DFT results

Within r2SCAN+U, CsUF₅ (space group Imma, No. 74) is found to have a calculated band gap of 2.32 eV.
C14H16N2O6S2 (space group P21/c) was studied in HSE06, where its calculated band gap equals 3.11 eV.